Simulation summary

NaYO2 (P63/mmc) was studied in r²SCAN, where its magnetic moment per atom equals 0.00 μB/atom.
Within r²SCAN+rVV10, InSiTe3 (R-3) is found to have a magnetic moment per atom of 0.00 μB/atom.
Within GGA-PBEsol, Sr2TaTcO6 (Fm-3m) is found to have a magnetic moment per atom of 0.20 μB/atom.
MgBe2As2 (P-3m1) was studied in HSE06+D3, where its magnetic moment per atom equals 0.00 μB/atom.